r2SCAN+U run on AgMnF6 (P-1) finished: depth of the other spin channel's band edge below the valence band maximum = 0.34 eV, energy of the other spin channel's band edge above the conduction band minimum = 2.69 eV
r2SCAN run on TaNb(PO₄)₃ (#161) finished: depth of the other spin channel's band edge below the valence band maximum = 3.78 eV, energy of the other spin channel's band edge above the conduction band minimum = 0.24 eV
r2SCAN+U+rVV10 run on CsMgCrCl₆ (#149) finished: depth of the other spin channel's band edge below the valence band maximum = 0.36 eV, energy of the other spin channel's band edge above the conduction band minimum = 1.29 eV
r2SCAN+U run on ZnWF₆ (#148) finished: depth of the other spin channel's band edge below the valence band maximum = 2.95 eV, energy of the other spin channel's band edge above the conduction band minimum = 1.03 eV
r2SCAN+U run on YCd₂NpO₆ (#146) finished: depth of the other spin channel's band edge below the valence band maximum = 1.21 eV, energy of the other spin channel's band edge above the conduction band minimum = 0.23 eV
r2SCAN run on MnRh₅S₈ (#216) finished: depth of the other spin channel's band edge below the valence band maximum = 0.03 eV, energy of the other spin channel's band edge above the conduction band minimum = 0.47 eV
r2SCAN+U run on K2Sr2PuO6 (C2/m) finished: depth of the other spin channel's band edge below the valence band maximum = 1.05 eV, energy of the other spin channel's band edge above the conduction band minimum = 0.73 eV
r2SCAN+U run on Li₄Mn₃Ti₃Sn₂O₁₆ (#8) finished: depth of the other spin channel's band edge below the valence band maximum = 1.14 eV, energy of the other spin channel's band edge above the conduction band minimum = 0.01 eV